Calculated properties

crystal & symmetry & case & theory & result & experiment \\
\hline
Hf$_4$Ni$_{15}$Ga & P4/mmm & - & DFT (r2SCAN) & cell volume per atom 12.3 Å^3/atom & - \\
SrFe$_2$AsN & Cmcm & - & DFT (r2SCAN) & elastic tensor component C$_{11}$ 162 GPa; elastic tensor component C$_{12}$ 48.7 GPa; elastic tensor component C$_{13}$ 71.5 GPa; elastic tensor component C$_{22}$ 230 GPa; elastic tensor component C$_{23}$ 40.4 GPa; elastic tensor component C$_{33}$ 161 GPa & - \\
Ca$_3$HgF$_8$ & Pm$\bar{3}$m & - & hybrid DFT (HSE06) & theoretical direct band gap 5.61 eV; theoretical band-gap energy (incl. SOC) 5.23 eV; theoretical min. direct gap (incl. SOC) 5.34 eV & - \\
Sr$_2$PdIrO$_6$ & C2/m & - & r2SCAN shifted to the HSE06 gap & n(589 nm) at 9° from c 2.90; principal refractive index at 589 nm (axis close to the bc-plane normal) 2.72; RI at 589 nm (along b) 4.37 & - \\
YSn$_2$Bi & P4/mmm & - & r2SCAN+rVV10 & width of the hyperbolic region 0.00 eV; average interband contribution to Im(ε) in the 800–2500 nm range 54 & - \\
Y$_2$TiIr$_4$Si$_3$ & P$\bar{4}$m2 & 193Ir Mössbauer effect & DFT (r2SCAN) & average isomer shift relative to Ir metal 0.90 mm/s & - \\
HgMnGa4S8 & P-4 & - & DFT (r2SCAN) & antiferromagnetic ordering temperature 9.5 K; mean-field ordering temperature 16 K; Curie–Weiss temperature -22 K; energy span of the magnon dispersion 2.0 meV; spin-wave velocity v$_{sw}$ (maximum) 1.6 km s⁻¹; min. magnon speed 0.48 km s⁻¹ & - \\
Ba$_2$PtIn & Cm & - & r2SCAN+rVV10 & elastic tensor component C$_{11}$ 51.5 GPa; elastic tensor component C$_{12}$ 33.0 GPa; elastic tensor component C$_{13}$ 9.3 GPa; elastic tensor component C$_{22}$ 39.5 GPa; elastic tensor component C$_{23}$ 5.9 GPa; elastic tensor component C$_{33}$ 13.7 GPa & - \\
Tl3Cd2UTe6 & C2/m, #12 & - & r2SCAN+rVV10 & theoretical direct band gap 0.56 eV; theoretical band-gap energy (incl. SOC) 0.54 eV & - \\
lithium tartrate (C$_4$H$_4$Li$_2$O$_6$) & P2$_1$/c & - & r2SCAN+rVV10 & density of states effective mass for electrons 2.5 m0; N$_C$ (300 K) 9.8e+19 per cm³; gap to the next-higher conduction band 0.27 eV; hole effective mass 3.4 m0; m$_{dh}$* 7.4 m0; N$_v$ at room temperature 5.1e+20 per cm³ & - \\
Ba5Cr5O14 & C2/m & - & r2SCAN+U & b-axis electron effective mass 2.5 m0; electron effective mass along the a axis 6.8 m0 & - \\
CeIr$_3$ & R$\bar{3}$m & - & DFT (r2SCAN) & net spin moment 0.02 μB/atom & - \\
ZrCo$_2$Si$_2$ & I4/mmm & - & DFT (r2SCAN) & resistivity × MFP, worst axis 17.0 ×10⁻¹⁶ Ω m² & - \\
Rh$_5$Ga$_2$Si & Pbam & - & DFT (r2SCAN) & elastic tensor component C$_{44}$ 107 GPa; elastic tensor component C$_{55}$ 115 GPa; elastic tensor component C$_{66}$ 91.7 GPa & - \\
Ca12Ag6Sn & Im-3 & - & DFT (r2SCAN) & real permittivity ε′ at 633 nm -6.7; imaginary part of the dielectric function at 633 nm 12 & - \\
HfSiO4 & I41/amd & - & r2SCAN shifted to the HSE06 gap & n(0) 1.86; electronic part of the relative permittivity (ε$_{el}$) 3.46; refractive index at a wavelength of 589 nm 1.88; long-wavelength birefringence 0.052; birefringence (λ = 589 nm) 0.054; Abbe value 62 & HfSiO4 (phase not stated): electronic permittivity = 3.8 \\